DFT (PBEsol) run on SrCaAg₂, film with its surfaces parallel to the (110) planes, around 11 angstroms thick, outermost calcium swapped out for yttrium finished: mean distance to the closest neighbouring atom = 3.018 Å, thickness excluding van der Waals radii = 8.496 Å, substituent–host nearest-neighbor distance in the film = 2.883 Å
DFT (r2SCAN) run on Pd₃Se(100) slab (Cmcm), 11.5 Å thick layer finished: mean distance to the closest neighbouring atom = 2.408 Å, separation of the film's two opposite outermost atomic planes = 10.30 Å, shortest interatomic contact = 2.358 Å
DFT (r2SCAN) run on KAg2 (P63/mmc), (10-10) surface, 5.0 Å film finished: mean distance to the closest neighbouring atom = 3.022 Å, separation of the film's two opposite outermost atomic planes = 4.182 Å, shortest interatomic contact = 2.729 Å
DFT (r2SCAN) run on WMoGe₄(110) slab (P4/mmm), 11.7 Å thick layer finished: mean distance to the closest neighbouring atom = 2.587 Å, separation of the film's two opposite outermost atomic planes = 9.597 Å, shortest interatomic contact = 2.544 Å
DFT (r2SCAN) run on TiNi₂Cu(001) slab (Pmmn), 13.1 Å thick layer finished: mean distance to the closest neighbouring atom = 2.461 Å, separation of the film's two opposite outermost atomic planes = 11.36 Å, shortest interatomic contact = 2.436 Å
DFT (r2SCAN) run on AgZnPS₄(100) slab (I4̄), 5.7 Å thick layer finished: mean distance to the closest neighbouring atom = 2.123 Å, separation of the film's two opposite outermost atomic planes = 5.744 Å, shortest interatomic contact = 1.970 Å
rVV10 run on NpOI (P4/nmm), free-standing 2D crystal, 2-layer slab finished: mean distance to the closest neighbouring atom = 2.702 Å, thickness excluding van der Waals radii = 15.18 Å, average spacing between neighboring layers = 9.101 Å
DFT (PBEsol) run on RbScS₂, film with its surfaces parallel to the (112̄0) planes, around 10 angstroms thick, outermost rubidium swapped out for sodium finished: mean distance to the closest neighbouring atom = 2.643 Å, thickness excluding van der Waals radii = 7.668 Å, substituent–host nearest-neighbor distance in the film = 3.102 Å
DFT (r2SCAN) run on Y₅AuCu₄(101) slab (P4/mmm), 10.2 Å thick layer finished: mean distance to the closest neighbouring atom = 2.868 Å, separation of the film's two opposite outermost atomic planes = 9.305 Å, shortest interatomic contact = 2.569 Å
DFT (r2SCAN) run on stannite Cu₂HgGeS₄(100) slab (I4̄2m), 13.6 Å thick layer finished: mean distance to the closest neighbouring atom = 2.310 Å, separation of the film's two opposite outermost atomic planes = 13.61 Å, shortest interatomic contact = 2.169 Å
DFT (PBEsol) run on AgBS2, (100) film, about 13 Å thick (on the ordered crystal's own axes), with O for the outermost S finished: mean distance to the closest neighbouring atom = 1.869 Å, thickness excluding van der Waals radii = 10.67 Å, substituent–host nearest-neighbor distance in the film = 1.288 Å
DFT (PBEsol) run on AgInTiS₃, film with its surfaces parallel to the (010) planes, thickness ≈ 8 Å, indices referred to the ordered cell, Tl substituted for the outermost In finished: mean distance to the closest neighbouring atom = 2.473 Å, thickness excluding van der Waals radii = 6.242 Å, substituent–host nearest-neighbor distance in the film = 2.897 Å
hybrid DFT (HSE06) run on AlSnO₃(101̄0) slab (P3̄1m), 8.6 Å thick layer finished: mean distance to the closest neighbouring atom = 1.837 Å, separation of the film's two opposite outermost atomic planes = 7.596 Å, shortest interatomic contact = 1.757 Å
DFT (r2SCAN) run on CaIrNiP2 (I-4m2), (100) surface, 3.9 Å film finished: mean distance to the closest neighbouring atom = 2.303 Å, separation of the film's two opposite outermost atomic planes = 2.603 Å, shortest interatomic contact = 2.188 Å
DFT (PBEsol) run on V₅W₄Ru, film with its surfaces parallel to the (101) planes, roughly 9 Å in thickness, a {510} face of the cubic parent, outermost vanadium substituted with tantalum finished: mean distance to the closest neighbouring atom = 2.558 Å, thickness excluding van der Waals radii = 8.319 Å, substituent–host nearest-neighbor distance in the film = 2.526 Å
DFT (PBEsol) run on SnGeSSe(100) slab (Pmmn), 8.0 Å thick layer finished: mean distance to the closest neighbouring atom = 2.518 Å, separation of the film's two opposite outermost atomic planes = 6.208 Å, shortest interatomic contact = 2.420 Å
r2SCAN+rVV10 run on ZrMoTe₄ (Cm), free-standing 2D crystal, 2-layer slab finished: mean distance to the closest neighbouring atom = 2.778 Å, thickness excluding van der Waals radii = 10.80 Å, average spacing between neighboring layers = 6.956 Å
DFT (r2SCAN) run on Sc₂Ag₂Al(110) slab (Cmmm), 12.6 Å thick layer finished: mean distance to the closest neighbouring atom = 2.784 Å, separation of the film's two opposite outermost atomic planes = 11.12 Å, shortest interatomic contact = 2.668 Å
DFT (r2SCAN) run on Mg5Cu4Zn (P4/mmm), (101) surface, 9.2 Å film finished: mean distance to the closest neighbouring atom = 2.671 Å, separation of the film's two opposite outermost atomic planes = 8.737 Å, shortest interatomic contact = 2.541 Å
DFT (r2SCAN) run on MoRu₇(112̄0) slab (P6̄m2), 4.1 Å thick layer finished: mean distance to the closest neighbouring atom = 2.469 Å, separation of the film's two opposite outermost atomic planes = 2.686 Å, shortest interatomic contact = 2.395 Å
DFT (r2SCAN) run on η-AuSn₄(100) slab (Ccce), 6.6 Å thick layer finished: mean distance to the closest neighbouring atom = 2.701 Å, separation of the film's two opposite outermost atomic planes = 4.529 Å, shortest interatomic contact = 2.690 Å
DFT (r2SCAN) run on Fe4Pt3Pd2 (C2/m), (100) surface, 8.0 Å film finished: mean distance to the closest neighbouring atom = 2.542 Å, separation of the film's two opposite outermost atomic planes = 6.643 Å, shortest interatomic contact = 2.514 Å
r2SCAN+D3(BJ) run on W₂Mo₃S₅Se₅ (Cm), free-standing 2D crystal, number of layers: 1 finished: mean distance to the closest neighbouring atom = 2.440 Å, thickness excluding van der Waals radii = 3.577 Å, a-axis length = 3.237 Å, cell length b = 27.98 Å
DFT (r2SCAN) run on Zr₂TiN(100) slab (Immm), 9.9 Å thick layer finished: mean distance to the closest neighbouring atom = 2.117 Å, separation of the film's two opposite outermost atomic planes = 8.355 Å, shortest interatomic contact = 2.042 Å